First-principles data

compound; symmetry; system; theory; remark; result
H-terminated Si(100)-(2×1) (one H per dimer atom); -; gain peak (mostly the Si-H stretch of SiH bonded to three Si) in the infrared difference spectrum (after less before, reacting groups only, field normal to the surface, 20 cm-1 line width) of the step Si-H* + Ru(EtCp)(dmpd) → Si-Ru(EtCp)* + Hdmpd (dmpd = 2,4-dimethylpentadienyl), lateral cell size 1.2 nm²; r2SCAN+rVV10; "not checked against measurements; the product may have lower forms"; infrared intensity gained (per cell, as that of one line of the same height) 42 km/mol
hydroxylated cubic bixbyite In2O3(111) (3.4 bridging OH/nm²); -; "Cl atom (bonded to In of the surface; accepting an H bond from O) of reacted HCl (split into Cl (on In) and H (on O)), surface concentration Γ = 0.56 nm⁻²"; r2SCAN+rVV10; other products may be lower; "bond length Cl-In (to the surface) 2.67 Å; hydrogen-bond length from H to its acceptor (accepted from O) 2.14 Å; height above the adsorbate-free surface's top heavy atom 0.6 Å"
the aqueous cleavage of the Sc-O bond of ScCl2(H2O)-OSc(OH)2(H2O) (a cluster model of Sc2O3) by OH⁻; -; 3 further explicit waters, etchant at 1 mol/L, hydrolysis; B3LYP-D4/C-PCM; "this method missed its lab check; the metal has fewer neighbors than in many solids, so may react far more easily than its film; the metal may hold too few waters; ωB97M-V's barriers on metals are below measured ones; forms with a further bridge, which can be much lower, were left out"; Gibbs energy rise at 25 °C (between the two points that set ωB97M-V's barrier) 46.3 kJ/mol
SiH2I2 on clean Cu(100); -; coverage 0.99 per nm², reacted: split into SiH2 (on Cu) and 2 × I (on Cu), 2 I-Si bonds opened; vdW-DF2; "the same calculation in r2SCAN+rVV10 missed its lab check; other products may be lower"; reactive adsorption energy from the gas (negative if exothermic) -1.78 eV
gas-phase ion-pair formation e⁻ + La(NMe2)2(OH) → La(NMe2)2⁺ + OH⁻ + e⁻; -; -; ωB97M-V//ωB97X-D3(BJ); not checked against measurements; thermochemical threshold energy at 0 K 8.11 eV
clean Al(111) + 1.2 O/nm²; -; recoil ejection of AlO from the surface, kick along the outward normal to the group AlO as a whole with ligands that it shared with its neighbours, which has 9 Al-Al and 2 O-Al bonds to the surface and whose Al lies 0.76 Å below the highest atom, 0.83 nm² cell at 0 K; RPBE on r2SCAN geometries; the same calculation in r2SCAN missed its lab check on differences between elements' cohesive energies; frozen-atom removal energy (to take neutral AlO far away with every atom frozen) 5.53 eV
α-cristobalite SiO2(101) surface with 4.9 single silanols/nm²; -; etch step (*NH)SiF3 + HF(g) → *NH2 + SiF4(g) (HF breaking the last Si-N back bond), periodic slab with a lateral area of 1.63 nm²; r2SCAN+rVV10; "this method missed its lab check on barriers; the reference surface relaxed to a lower form; the saddle covers only part of the step"; "activation barrier (from the adsorbed state) 0.88 eV; transition-state energy (relative to the separated reactants) 0.22 eV; reverse barrier (from an intermediate) 1.08 eV"
amorphous gallium-zinc oxide (1:5 Ga:Zn); -; "O atom (bonded to 1 Ga and 2 Zn; 2.64 Å from the defect) at an O vacancy with one H 2.3 Å away (charge -1; as H on metal; the missing O was bonded to 2 Ga and 1 Zn; the metals nearest to the vacant site are Ga at 1.6 Å, Ga at 1.8 Å, Zn at 2.5 Å, Zn at 2.9 Å and Zn at 3.3 Å)"; r²SCAN; "not checked against measurements; a learned potential made the glass; metals trap two of the electrons, and in HSE06 such forms are almost never as stable as charge +1; without the cell's charged background, about 0.2 eV higher per unit of positive charge; with the core hole its sign may differ"; "initial-state O 1s binding-energy shift (relative to its element's mean in the defect-free film) -0.65 eV; initial-state O 1s binding-energy shift (relative to the same atom without the defect) -0.29 eV"
TaB2; #191; niobium interstitial; PBEsol on r2SCAN geometries; "not checked against measurements; it pushes an atom of Ta off its site"; solution energy (against bulk Nb) 11.50 eV
zinc blende GaN co-doped with 12.5% Li and 25% Zr on the cation sites; -; cell and ions relaxed to zero stress, single Ga30Zr12Li6N48 SQS cell; r2SCAN+rVV10; the same calculation in HSE06 missed its lab check; computed band gap (counting any defect levels) 1.27 eV
the gas-phase dissociative ionization e⁻ + V(NtBu)I3 → VI3 + NtBu⁺ (rearranged) + 2 e⁻; -; -; PBE0-D3(BJ)//ωB97X-D3(BJ); "not checked against measurements; the double hybrid and the other functionals disagree"; thermochemical threshold energy at 0 K 9.72 eV
amorphous Si2N2O (NH2: 1.7 nm⁻², OH: 3.4 nm⁻², NH: 3.4 nm⁻²); -; "surface N atom (bonded to 3 H and Si; donating an H bond to F, donating an H bond to N; 0.5 Å below the adsorbate-free surface's top heavy atom) beside intact adsorbed WF6, surface concentration Γ = 0.85 nm⁻²"; r2SCAN+rVV10; "one small patch, and a learned potential made the glass; the surface is metastable, as it has a lower form; a bond of the surface opens"; "shortest bond length N-H 1.02 Å; longest bond length N-H 1.05 Å; bond length N-Si 1.81 Å; hydrogen-bond length from H to its acceptor (donated to F) 1.57 Å; hydrogen-bond length from H to its acceptor (donated to N) 2.14 Å"